Calculated properties

crystal & space group & case & measured & theory & remark & electron affinity [eV] \\
\hline
silver copper iron fluoride Ag2CuFeF7 & C2/c & (11-1) surface, outermost layer 2 F, subsurface F, from the bulk band edges & - & DFT-HSE06 & - & 4.58 \\
LaInTeO6 & P312 & (10-10) surface, ending in La over 2 O, from the bulk band edges & - & DFT-r2SCAN & - & 1.73 \\
potassium neodymium tungsten oxide KNdW2O8 & C2/m & (11-1) surface, outermost layer O, subsurface O, O and WO2, from the bulk band edges & - & DFT-HSE06 & 4f levels left out & 2.66 \\
Mg3Se2S(010) & Cc & outermost layer Mg2Se2, subsurface Mg2SeS, from the bulk band edges & - & DFT-HSE06 & - & 3.08 \\
Fe2Se3S & Pm & (100) surface, ending in Se over Fe, from the bulk band edges & - & DFT-r2SCAN & - & 4.86 \\
Ca2ZrSi4O12(010) & P2_1/m & outermost layer a half-occupied layer of CaO2, subsurface Si2O, from the bulk band edges & - & DFT-HSE06 & - & 1.77 \\
cadmium aluminum bismuth telluride CdAlBiTe & R3m & (11-20) surface, outermost layer CdAlBiTe, subsurface CdAlBiTe, from the bulk band edges & - & DFT-HSE06 & - & 4.33 \\
Sr2GeSe2S2 & Ama2 & (010) surface, ending in S over 2 Se, Ge, Sr, S and 2 Sr, from the bulk band edges & - & DFT-HSE06 & - & 5.23 \\
Sr2BN2Cl(201) & Pnma & outermost layer Cl, subsurface Sr, from the bulk band edges & - & DFT-HSE06 & - & 0.34 \\
cobalt chromium oxide CoCrO4 & Cmcm & (110) surface, outermost layer O, subsurface Cr and 2 O, from the bulk band edges & - & r2SCAN+U & - & 6.84 \\
Sr3NF3 & Pm-3m & (100) surface, ending in SrF2 over Sr2NF, from the bulk band edges & - & DFT-HSE06 & - & 0.23 \\
monoclinic HfO2(001) & - & outermost layer O, subsurface O and Hf, from the bulk band edges & HfO2 (phase not stated): electron affinity 2.5 eV & DFT-HSE06 & - & 2.69 \\
Cu6Zn3Sn3Se4S8(010) & Cm & outermost layer Cu6S6, subsurface Zn3Sn3Se4S2, from the bulk band edges & - & DFT-r2SCAN & - & 5.40 \\
Na2Zn(OH)4 & P21/c & (10-1) surface, ending in NaO over H, from the bulk band edges & - & DFT-r2SCAN & - & 1.65 \\
La7Mo7O30 & R-3 & (11-20) surface, ending in O over O and La, from the bulk band edges & - & DFT-HSE06 & - & 3.79 \\
ordered AgIn0.5Ga0.5S2(101) & I-4 & outermost layer Ag, subsurface S and Ag, from the bulk band edges & - & DFT-r2SCAN & - & 4.62 \\
MnSiO3(001) & Pbcn & outermost layer O, subsurface SiO, from the bulk band edges & - & DFT-HSE06 & - & 2.80 \\
half-Heusler ScNiBi(100) & F-43m & outermost layer ScBi, subsurface Ni, from the bulk band edges & - & DFT-HSE06 & - & 3.32 \\
Na2CuV2O4F6·2H2O & P21/c & (100) surface, ending in F over Na, from the bulk band edges & - & DFT-r2SCAN & - & 5.24 \\
RbH2PO3 & P21/c & (010) surface, ending in H (out of H2O) over Rb (out of RbO), half a plane of P2O2, O (out of RbO), 2 H, O, HO (out of H2O) and O, from the bulk band edges & - & DFT-r2SCAN & - & -0.64 \\
thallium tin bromide TlSn2Br5 & I4/mcm & (001) surface, outermost layer a half-occupied layer of Tl, subsurface 2 Br, from the bulk band edges & - & r2SCAN+rVV10 & - & 3.41 \\
IrSiTe(001) & P2_1/c & outermost layer Te, subsurface Si, from the bulk band edges & - & DFT-r2SCAN & - & 4.13 \\
ordered MgSn0.5Si0.5As2(001) & I-4 & outermost layer a half-occupied layer of MgSn, subsurface 2 As, from the bulk band edges & - & r2SCAN+rVV10 & - & 3.91 \\
CuGaTeSe & Cc & (110) surface, ending in Cu over Te, from the bulk band edges & - & r2SCAN+rVV10 & - & 4.07 \\
cadmium scandium selenide CdSc2Se4 & Fd-3m & (111) surface, outermost layer a half-occupied layer of Sc, subsurface Cd, from the bulk band edges & - & r2SCAN+rVV10 & - & 4.21 \\
SrTiSi3O9(0001) & P-6c2 & outermost layer a half-occupied layer of SrTi, subsurface 3 O, from the bulk band edges & - & DFT-HSE06 & - & -0.18 \\
potassium lutetium sulfide KLuS2 & R-3m & (10-11) surface, outermost layer a half-occupied layer of K, subsurface S, from the bulk band edges & - & DFT-r2SCAN & - & 1.87 \\
TmVO4 & I41/amd & (101) surface, ending in Tm over 2 O, from the bulk band edges & - & DFT-HSE06 & 4f levels left out & 2.47 \\
Si2BP & I-42d & (001) surface, ending in half a plane of BP over 2 Si, from the bulk band edges & - & DFT-HSE06 & - & 4.55 \\
ordered Hg0.5Cd0.5Se(100) & Pmn2_1 & outermost layer HgCdSe2, subsurface HgCdSe2, from the bulk band edges & - & r2SCAN+rVV10 & - & 5.46 \\
Sr3Te2Se(10-11) & P-3m1 & outermost layer a half-occupied layer of Sr, subsurface Te, Sr and Se, from the bulk band edges & - & DFT-HSE06 & - & 2.03 \\
Bi2S3 & C2/m & (20-1) surface, ending in S over S and 2 Bi, from the bulk band edges & - & r2SCAN+rVV10 & - & 5.15 \\